When the Feᵢ defect in GaN (charge +3, 5 unpaired electrons) is calculated with HSE06, the nearest-neighbor Fe–N distance (3 N atoms) is 1.94 Å, the Fe–N bond-stretching force constant (3 nearest N neighbours) is 9.0 eV/Å², the nearest-neighbor Fe–Ga distance (3 Ga atoms) is 2.43 Å, the Fe–Ga bond-stretching force constant (3 nearest Ga neighbours) is 8.4 eV/Å², the d(Fe–Ga) for the 4th–6th nearest Ga atoms is 2.53 Å and the radial spring constant between iron and the 4th to 6th closest gallium atoms is 6.6 eV/Å².